Ba2Ag2ZnO2S2 [I4/mmm]
functional: SevenNet-0+D3(BJ) (machine-learned potential)
lowest optical phonon frequency at Γ (imaginary shown as negative): 42.84 1/cm